DFT results

Compound & System & Functional & Force pulling the GeH back (at 11.8 fs) [eV/Å] & Force pulling the GeH back (at 23.8 fs) [eV/Å] & Force pulling the GeH back (at 38.8 fs) [eV/Å] & Force pulling the GeH back (at 57.32 fs) [eV/Å] & Force pulling the GeH back (at 82.86 fs) [eV/Å] & Force pulling the GeH back (at 112.17 fs) [eV/Å] \\
\hline
Si0.5Ge0.5(100), with OH on each dimer's Si and H on its Ge, on alternate sides of the row & recoil ejection of GeH from the surface, kick along the outward normal to the group GeH as a whole, which has 1 Ge-Ge and 2 Ge-Si bonds to the surface and whose Ge lies 2.12 Å below the highest atom, 1.22 nm² cell at 0 K, one trajectory after a recoil of 8.166 eV & r2SCAN molecular dynamics & 3.19 & 4.19 & 3.64 & 1.96 & 0.69 & 0.89 \\